ordered BaIn₃.₅Al₀.₅ in P4̄m2 by HSE06 -> density of states within about 0.4 eV of the Fermi energy 0.245 states/eV per atom
Sc3Co2Zn in P4/mmm, (101) surface, 8.9 Å film by MACE-MPA-0 (machine-learned potential) -> surface formation energy 1.74 J m-2
1T-PtTe₂ by HSE06 -> density of states within about 0.4 eV of the Fermi energy 0.286 states/eV per atom
Er2Ru3AuSn2 in P-4m2 by PBEsol -> ρ 12.51 g cm⁻³, mean nearest-neighbor separation 2.812 angstrom, lattice parameter a 4.616 angstrom, unit-cell edge length c 6.680 angstrom, mean interatomic distance between gold and its 8 nearest neighbouring atoms 2.892 angstrom, mean interatomic distance between ruthenium and its 8 nearest neighbouring atoms 2.836 angstrom
Cr₂TiNbN₄ in P1, S_N (site 5 of 8), 1 in 16 by HSE06 (remark: doubtful: it includes the strain energy of another functional's geometry) -> substitution energy 3.26 eV
HfTaSe₂Te₂ in P1̄ by vdW-DF-cx -> density of states within about 0.4 eV of the Fermi energy 0.480 states/eV per atom
Mg₂InBi in Pmmn by SOGGA -> cell volume per atom 24.4 Å3/atom
Ti₂WTa₂C₅ in R3̄m, neutral V_Ta, 40-atom cell, from the pure elements by HSE06 (remark: doubtful: it includes the strain energy of another functional's geometry) -> E_f 5.43 eV
HfNbMnCo in F4̄3m by PBEsol+SOC -> density of states within about 0.2 eV of the Fermi energy 0.632 states/eV per atom, maximum spin magnetic moment on a single atom 0.955 μB, maximum on-site orbital magnetic moment (absolute value) 0.061 μB
AlTiNbO₆ in Cc, Ge_Al, 1 in 4 by PBEsol -> net μ_spin per cell 0.998 μB, maximum spin magnetic moment on a single atom 0.212 μB
Rb₄PbBr₆ in R3̄c, neutral V_Rb (6-fold site), 44-atom cell, from the pure elements by LDA (remark: doubtful: it includes the strain energy of another functional's geometry) -> E_f 4.31 eV
RuWO₅ in Amm2, P_O (next to 2 Ru and 1 W), 1 in 20 by r²SCAN+rVV10 -> substitution energy 4.17 eV
Ag4Pt5 in I4/mmm by PBEsol -> incompressibility 198 GPa
Ni2H in P-3m1, neutral Ni vacancy, 27-atom cell, Ni-rich by OFR2 (remark: doubtful: it includes the strain energy of another functional's geometry) -> E_f 0.98 eV
Ti5Co4Cu in P4/mmm, (110) surface, 8.3 Å film by LDA -> net spin moment 0.00 Bohr magnetons per atom
ordered Ni₂Ge₀.₅Si₀.₅ in Pmn2₁, (100) slab, 7.5 Å film by LDA -> density of states within about 0.2 eV of the Fermi energy 0.666 states/eV per atom